Compound  Symmetry  Case  Functional  Remark  Quadrupole coupling eQVzz/h of ⁷⁵As [MHz]  Net spin on the atom (in its Voronoi cell) [electrons]
gallium(III) arsenide (GaAs)  -  pair made of a gallium-site vacancy and boron substituting for gallium (VGa–BGa), charge 0, spin 3/2, about Cs symmetry, nucleus: As with 3 Ga at 2.46 Å, 3.89 Å from the atom with the most spin, mean of 2 alike  r2SCAN on HSE06 geometries  the ground state is unsure  32.5  0.315
alpha-quartz silicon dioxide  -  pair made of zirconium substituting for silicon and arsenic substituting for silicon (ZrSi–AsSi), charge 0, spin 1/2, about C1 symmetry, nucleus: As with 4 O at 1.72 to 1.86 Å, part of the defect and with the most spin  r2SCAN on HSE06 geometries  this charge is never the stable one  -106  0.425
wurtzite GaN  P63mc  As on N's site next to Mn on Ga's site, charge +1, spin 3/2, about Cs symmetry, nucleus: As with 1 Mn at 2.28 Å and 3 Ga at 2.30 to 2.31 Å, part of the defect, 2.28 Å from the atom with the most spin  r2SCAN on HSE06 geometries  -  125  -0.126